DFT results

r2SCAN ΔSCF on r2SCAN+rVV10 geometries run on amorphous SiO2 with a surface OH density of 4.1 nm⁻², O atom (in a molecule with no bond to the surface; bonded to C; one of 3 alike) of intact adsorbed tricarbonyl(1,3-cyclohexadiene)ruthenium, at a coverage of 0.69/nm² (remark: its lab check passed, but had no case like this; one small patch, and a learned potential made the glass; the surface is metastable, as it has a lower form) finished: core-level O 1s binding energy (from the vacuum level of the adsorbate-free surface, calibrated to one measured line) = 538.73 eV, core-level O 1s binding-energy shift (relative to the substrate's own line) = 0.53 eV, initial-state part of the O 1s shift (relative to the substrate's own line) = 1.39 eV, final-state (screening) part of the O 1s shift (relative to the substrate's own line) = -0.86 eV
HSE06 ΔSCF on r2SCAN+rVV10 geometries run on (-111)-oriented monoclinic HfO2 after surface hydroxylation (2.3 × 10¹⁴ terminal and 2.3 × 10¹⁴ bridging OH groups/cm²), surface O atom (bonded to H and 3 Hf; donating an H bond to Cl; 1.1 Å below the adsorbate-free surface's top heavy atom) beside reacted Si(nPr)Cl3 (split into C3H7Cl2Si (on Hf and O) and Cl (on Hf)), at a coverage of 0.76/nm² (remark: its lab check passed, but had no case like this; other products may be lower) finished: core-level O 1s binding energy (from the vacuum level of the adsorbate-free surface, calibrated to one measured line) = 536.90 eV, core-level O 1s binding-energy shift (relative to the substrate's own line) = 1.70 eV